amorphous In-Ga oxide (In:Ga = 3:1), O atom (bonded to 3 In; 2.55 Å from the defect) at an O vacancy holding one H (charge -1; as H on metal; the missing O was bonded to 3 In and 1 Ga; nearest metals Ga at 1.3 Å, In at 1.7 Å, In at 2.6 Å, In at 2.6 Å and In at 3.7 Å); LAK on r²SCAN geometries (remark: such values missed their lab check; a learned potential made the glass; metals trap two of the electrons, and in HSE06 such forms are almost never as stable as charge +1); ¹⁷O C_Q 5.42 MHz
a free-standing (001) film of 6 cation layers cut from antipolar orthorhombic (Pbca) Hf0.5Zr0.5O2, indexed on a 10.0 × 5.2 × 5.1 Å cell, Hf and Zr in alternate planes, at +3% biaxial strain, bare; r²SCAN+rVV10 (remark: not checked against measurements); average surface M–O_2c bond length 1.97 Å; mean QTAIM charge of surface O with 2 nearest-neighbour cations -1.23 e; average surface M–O_3c bond length 2.11 Å; mean QTAIM charge of surface O with 3 nearest-neighbour cations -1.30 e
Se–Rb pair (neutral atoms, isolated), lowest electronic state found, relative to the separated-atom limit; scalar-relativistic PBE0 (remark: not checked against measurements); E_int at R = 1.3 Å 50.36 eV; E_int at R = 1.4 Å 34.06 eV; E_int at R = 1.5 Å 23.23 eV; E_int at R = 1.6 Å 15.99 eV; E_int at R = 1.8 Å 7.052 eV; E_int at R = 2 Å 2.331 eV
β-ZrF4(-111), ligand transfer F* + BCl3 → Cl* + BFCl2, which hands Cl to a top Zr atom (originally bonded to 6 F), 1.80 nm² cell; r²SCAN+rVV10; ZPE correction to E_a (from the adsorbed state) -0.01 eV; ZPE(TS) − ZPE(separated reactants) 0.01 eV; ZPE correction to the adsorption energy before reaction 0.02 eV; ZPE(separated products) − ZPE(separated reactants) 0.02 eV
Sn–Xe pair (neutral atoms, isolated), in the lowest electronic state located; scalar-relativistic r²SCAN; ε_HOMO(R = 0.8 Å) -3.14 eV; ε_HOMO(R = 0.9 Å) -2.51 eV; ε_HOMO(R = 1 Å) -2.91 eV; ε_HOMO(R = 1.1 Å) -3.19 eV; ε_HOMO(R = 1.2 Å) -3.39 eV; ε_HOMO(R = 1.3 Å) -3.51 eV
single K atom on freestanding 1T-SnS₂ monolayer with one S vacancy in the top S layer, adsorption site on approach from below; r²SCAN+rVV10; net Bader charge of K 0.89 e; Hirshfeld atomic spin moment, K 0.01 μB; total magnetisation 1 μB; shortest K–S distance d_min 3.05 Å
melt-quenched amorphous InGaZnO₄ (quench rate 3 K/ps), In atom (neighbours O at 2.10, 2.11, 2.17, 2.17 and 2.35 Å; H at 2.17 Å; nearest metal Zn at 3.08 Å; 2.17 Å from the defect) at an O vacancy holding one H (charge 0; as H on metal; the missing O was bonded to 2 In, 1 Ga and 1 Zn; nearest metals Zn at 1.9 Å, Ga at 1.9 Å, In at 2.0 Å, In at 2.4 Å and Zn at 3.2 Å); r2SCAN (remark: a learned potential made the glass; it may ionize in a larger cell; this form is never the stable one in HSE06); s-orbital spin population in the atom's PAW sphere 0.003 electrons; p component of the local spin magnetization in the PAW sphere 0.005 electrons; d-orbital spin population in the atom's PAW sphere 0.004 electrons
O atom elimination from NbO₂Cl upon gas-phase electron capture to leave the NbOCl⁻ anion; CCSD(T)//ωB97X-D3(BJ) (remark: not checked against measurements; some of this molecule's thresholds have a large triples correction); thermodynamic threshold (T = 0 K) 5.17 eV